Simulation summary

Calculations on Pd substituting for Li (site 2 of 3) in Li5HF4 [R-3m] (1 in 20) with DFT-PBEsol yield an energy of substitution of 2.69 eV.